Computed values

compound	system	theory	remark	equilibrium charge state at EF = E_VBM of monolayer MoS₂ [e]	stable defect charge at EC − EF = 0 in 1L MoS₂ [e]
O dangling bond with two Hf back bonds close to the interface of amorphous HfO₂ on monolayer MoS₂	distance from interface 2 into the amorphous HfO₂: 1.2 Å	HSE06+D3(BJ)	one site in one model; shallow levels aren't counted; the defect moves or rebonds away from this site	1	-1